When diffusive transport of aluminum along the Ir(111)/TiN(111) coincidence interface (TiN terminated by Ti) (matched at 16:13 surface cells, rotated by 13.9°, TiN strained by 0.8% and 0.8%) is calculated with r2SCAN (remark: this method missed its lab check; an idealized interface; metastable, as the host can rebuild around the defect), the diffusion barrier of the Al_IrV_Ir pair along [-101] is 2.64 eV and the diffusion barrier of the Al_IrV_Ir pair along [1-21] is 2.64 eV.